Simulation summary

DFT-r2SCAN predicts that NiAu6Zn3 in P21/m has an energy of formation of -0.1 eV per atom. r2SCAN+rVV10 gives MgSn4Te5 in R-3m a reflectance (450 nm) of 67 %, a reflectance (550 nm) of 64 %, a reflectance (633 nm) of 68 % and a reflectance (650 nm) of 68 %. DFT-r2SCAN gives Ti6Bi2As in P-62m a net moment of 0.0 μB per atom. DFT-r2SCAN gives CaPd4Si2 in P4_2/mnm a quadrupole coupling size (Pd) of 87.5 MHz, a highest NQR line (Pd) of 26.2 MHz, a field gradient Vzz (Si) of 1.53 ×10²¹ V/m² and a field gradient's asymmetry (Si) of 0.33. DFT-r2SCAN predicts that Ca2Pd5InGe2 in P4/mbm has an electrons per atom (filled shells, Pd 4d) of 9.4, a band centre from the Fermi level (filled shells, Pd 4d) of -3.38 eV, an electrons per atom (filled shells, In 5s) of 1.2, a band centre from the Fermi level (filled shells, In 5s) of -6.30 eV, an electrons per atom (filled shells, In 5p) of 2.3 and a band centre from the Fermi level (filled shells, In 5p) of -2.91 eV. DFT-r2SCAN gives cubic Laves phase NpRu2 an electrons per atom (filled shells, Np 6d) of 2.5, a band centre from the Fermi level (filled shells, Np 6d) of -2.65 eV, an electrons per atom (filled shells, Np 5f) of 4.0, a band centre from the Fermi level (filled shells, Np 5f) of -0.95 eV, an electrons per atom (filled shells, Ru 4d) of 7.1 and a band centre from the Fermi level (filled shells, Ru 4d) of -2.55 eV. DFT-r2SCAN predicts that La2Ir2In in C2/c has an elastic constant (C44) of 16.0 GPa, an elastic constant (C55) of 15.5 GPa, an elastic constant (C66) of 29.3 GPa, an elastic constant (C15) of -0.2 GPa, an elastic constant (C25) of -1.8 GPa and an elastic constant (C35) of -4.7 GPa. DFT-r2SCAN predicts that VNi6Si in P4/mmm has a shear modulus of 112 GPa, a Young's modulus of 290 GPa, a Poisson ratio of 0.30, a density of 8.41 g/cm³, a hydrostatic bulk modulus of 238 GPa and a universal anisotropy index of 0.55.